First-principles data

## rhombohedral CdHfO3 (cadmium hafnate) in No. 148
DFT (r2SCAN) results
Eb (hydrogenic donor): 33.30 meV
effective Bohr radius of a hydrogenic donor: 14.0 Å
static dielectric constant for point-charge screening: 15.2

## PbHfO3 in Pbam
DFT (PBEsol) results
Eb (hydrogenic donor): 0.880 meV
effective Bohr radius of a hydrogenic donor: 97.3 Å
static dielectric constant for point-charge screening: 85.6

## monoclinic BaGa2O4 (barium gallate) in No. 4
DFT (r2SCAN) results
Eb (hydrogenic donor): 70.75 meV
effective Bohr radius of a hydrogenic donor: 10.0 Å
static dielectric constant for point-charge screening: 10.7

## tetragonal Sr3SiO5 (strontium oxyorthosilicate) in No. 130
DFT (r2SCAN) results
Eb (hydrogenic donor): 53.52 meV
effective Bohr radius of a hydrogenic donor: 10.5 Å
static dielectric constant for point-charge screening: 13.0

## ilmenite-type MgGeO3 in R-3
DFT (r2SCAN) results
Eb (hydrogenic donor): 60.97 meV
effective Bohr radius of a hydrogenic donor: 11.5 Å
static dielectric constant for point-charge screening: 10.2

## spinel ZnGa2O4 in Fd-3m
DFT (r2SCAN) results
Eb (hydrogenic donor): 39.27 meV
effective Bohr radius of a hydrogenic donor: 17.2 Å
static dielectric constant for point-charge screening: 10.5

## monoclinic Ga4Zr2SnO12 in No. 12
DFT (r2SCAN) results
Eb (hydrogenic donor): 33.97 meV
effective Bohr radius of a hydrogenic donor: 14.9 Å
static dielectric constant for point-charge screening: 14.1

## hexagonal NaRaAl4O6N in No. 186
DFT (PBEsol) results
Eb (hydrogenic donor): 52.83 meV
effective Bohr radius of a hydrogenic donor: 12.5 Å
static dielectric constant for point-charge screening: 11.3